Calculated properties

Task: estimate the HISS result for H interstitial in amorphous InGaZnO4 (cooling rate 270 K/ps) (remark: a learned potential made the glass; not checked against measurements).
Answer: σ over sites of the lowest single-hop barrier, proton hopping to another O, charge +1 0.34 eV

Task: estimate the HISS result for V_O defect in amorphous Ga-Zn oxide, Ga/Zn = 5/1 (remark: a learned potential made the glass; not checked against measurements; only 4 of 32 sites gave a value; in r2SCAN it would probably ionise first at some sites).
Answer: standard deviation over sites of the lowest single-hop barrier (charge 0, the O about it rearrange, while its electrons stay on the same two metals) 0.60 eV

Task: estimate the DFT (r2SCAN) result for an O vacancy occupied by a single H atom in amorphous In-Ga-Zn-O (In:Ga:Zn = 1:1:4) (remark: a learned potential made the glass; not checked against measurements; in r2SCAN it would probably ionise first at some sites).
Answer: standard deviation among sites of the lowest single-hop barrier for hydrogen hopping from a metal to a hydroxyl, charge state +1 0.16 eV and site-to-site standard deviation of the lowest H hopping barrier, metal-to-metal hops, q = +1 0.63 eV

Q: What does HSE06 (relaxed in HSE06) give for hydrogen interstitial defect in amorphous In-Ga-Zn oxide of metal composition In:Ga:Zn = 2:3:1 (remark: a learned potential made the glass; not checked against measurements)?
A: The σ over sites of the lowest single-hop barrier, proton hopping to another O, charge +1 is 0.28 eV.

Task: estimate the HISS result for V_O defect in amorphous In2O3 (remark: a learned potential made the glass; not checked against measurements).
Answer: inter-site standard deviation of the lowest single-step vacancy migration energy, charge +2 0.35 eV

Q: What does HISS give for hydrogen interstitial defect in amorphous In-Ga-Zn oxide of metal composition In:Ga:Zn = 3:1:1 (remark: a learned potential made the glass; not checked against measurements; in r2SCAN it would probably ionise first at some sites)?
A: The site-to-site standard deviation of the lowest H hopping barrier, metal-to-metal hops, q = -1 is 0.35 eV.

Task: estimate the hybrid DFT (HSE06) result for V_O defect in amorphous In-Ga oxide, In/Ga = 1/2 (remark: a learned potential made the glass; not checked against measurements).
Answer: inter-site standard deviation of the lowest single-step vacancy migration energy, charge +2 0.47 eV

Q: What does DD-PBE0 give for V_O defect in amorphous Ga-Zn oxide, Ga/Zn = 2/1 (remark: a learned potential made the glass; not checked against measurements; in r2SCAN it would probably ionise first at most sites; a larger cell would probably lower r2SCAN's barrier at some sites)?
A: The inter-site standard deviation of the lowest single-step vacancy migration energy, charge 0 is 0.65 eV.